Formula & Space group & Case & Method & Remark & Work function φ [eV] \\
\hline
rhombohedral YScAsTe & R3m, no. 160 & (11$\bar{2}$0) slab, 6.0 Å thick film & r2SCAN+D3(BJ)-ATM & - & 3.5 \\
monoclinic CrP$_{2}$ & C2/m, no. 12 & (100) slab, 3.5 Å thick film & DFT-PBEsol & - & 4.7 \\
monoclinic MnGeS$_{4}$ & C2/m, no. 12 & isolated sheet, 2-layer stack & DFT-r2SCAN & - & 6.4 \\
tetragonal Co$_{4}$PdAl$_{5}$ & P4/mmm, no. 123 & (101) slab, 8.3 Å thick film & DFT-PBEsol & doubtful: the differences between the cells may be largely numerical noise or rounding & 4.2 \\
BaCa$_{2}$Mg & - & (110)-oriented film, ~12 Å thick, indexed on the ordered crystal's axes & HSEsol & - & 2.7 \\
monoclinic Sc$_{2}$NO & C2/c, no. 15 & (001) slab, 11.1 Å thick film & DFT-r2SCAN & - & 1.6 \\
TiV$_{2}$ & - & (10$\bar{1}$0)-oriented film, thickness ~13 Å, Ta replacing the outermost V atoms & optB88-vdW & - & 3.6 \\
orthorhombic CrMn$_{2}$C & Cmcm, no. 63 & (110) slab, 5.1 Å thick film & DFT-r2SCAN & doubtful & 3.7 \\
hexagonal Mg$_{4}$In$_{3}$ & P6$_{3}$/m, no. 176 & (0001) slab, 7.9 Å thick film & DFT-PBEsol & - & 3.8 \\
tetragonal Rh$_{4}$Cu & I4/m, no. 87 & (110) slab, 4.2 Å thick film & DFT-PBEsol & - & 4.8 \\
tetragonal LaZrAs & P4/nmm, no. 129 & (001) slab, 8.2 Å thick film & DFT-r2SCAN & - & 2.6 \\
tetragonal YbPb & P4/mmm, no. 123 & (101) slab, 5.5 Å thick film & DFT-r2SCAN & - & 3.4 \\
SrLa$_{2}$Cu$_{6}$ & - & (10$\bar{1}$0)-oriented film, approximately 13 Å in thickness, {11-20}-oriented with respect to the parent hexagonal axes & HISS & - & 3.2 \\
TaRh2Zn & I4/mmm & (100) surface, 8.1 Å film & WC & - & 4.4 \\
RuPt5Pd4 & P4/mmm & (110) surface, 3.9 Å film & HSE12s & - & 5.4 \\
tetragonal TiNbMoZn & P4mm, no. 99 & (110) slab, 9.2 Å thick film & DFT-r2SCAN & - & 4.6 \\
Ti6ZnAs2 & P-62m & (10-10) surface, 11.9 Å film & DFT-PBEsol & - & 3.9 \\
In3B2PAs4 & Imm2 & (100) surface, 7.6 Å film & DFT-PBEsol & - & 4.5 \\
tetragonal ZrMnPt$_{2}$ & I$\bar{4}$m2, no. 119 & (100) slab, 3.9 Å thick film & DFT-r2SCAN & - & 3.2 \\
ScSb$_{5}$Se$_{6}$Te$_{3}$ & - & As replacing Te (site 3 of 3) in a sheet, 1 in every 9 substituted & DFT-r2SCAN & doubtful & 5.0 \\
tetragonal Pt$_{8}$Sn & I4/mmm, no. 139 & (001) slab, 5.9 Å thick film & r2SCAN+SOC & - & 5.4 \\
trigonal Au$_{3}$Ag$_{2}$In$_{4}$ & P3m1, no. 156 & (11$\bar{2}$0) slab, 6.7 Å thick film & WC & - & 4.2 \\
CaBi2F8 & - & (100) film, about 8 Å thick (on the ordered crystal's own axes), with Br for the outermost F & DFT-PBEsol & doubtful & 4.2 \\
EuAgSeF & - & (101)-oriented film, thickness ~11 Å, S replacing the outermost Se atoms & DFT-r2SCAN & doubtful & 3.5 \\